crystal, space group, case, functional, remark, VBM depth below vacuum [eV]
Sc2AlF9, "P-3m1, trigonal", "(10-10) facet, outermost layer half a plane of F, subsurface AlF, from the bulk band edges", HSE06, -, 12.76
SrSbF5, "Pbcm, orthorhombic", "(0 1 1) facet, outermost layer F, subsurface 2 F, from the bulk band edges", HSE06, -, 7.75
SrMnO(BO3), "Pnma, orthorhombic", "(1 0 0) facet, outermost layer O, subsurface B, from the bulk band edges", r²SCAN+U, -, 5.67
Rb2In3, "I4/mmm, tetragonal", "(1 0 1) facet, outermost layer Rb, subsurface In, from the bulk band edges", HSE06, -, 2.28
La3BO3N2, Pnma, "(101) surface, ending in LaN over O, from the bulk band edges", HSE06, -, 3.92
C14H20CuN4O12Zn, P-1, "(10-2) surface, ending in half a plane of H4O2 over HO, from the bulk band edges", HSE06, -, 6.06
Li5NBr2, Immm, "(001) surface, ending in Br over 2 Li, from the bulk band edges", HSE06, -, 5.37
PtSnSe, "Pca21, orthorhombic", "(1 0 0) facet, outermost layer SnSe, subsurface 2 Pt, from the bulk band edges", HSE06, -, 5.27
Ho2ZnS4, "Pnma, orthorhombic", "(1 0 0) facet, outermost layer Ho, subsurface 2 S, from the bulk band edges", HSE06, 4f levels left out, 7.13
Cd4Te3Se, "Pmm2, orthorhombic", "(0 1 0) facet, outermost layer CdTe, subsurface CdSe, from the bulk band edges", HSE06, -, 5.80
Y3VO7, "C2221, orthorhombic", "(0 1 1) facet, outermost layer O, subsurface O, O and 3 O, from the bulk band edges", r2SCAN, -, 6.41
rock-salt MgSe, Fm-3m, "(311) surface, ending in half a plane of Se over Mg, from the bulk band edges", HSE06, -, 6.30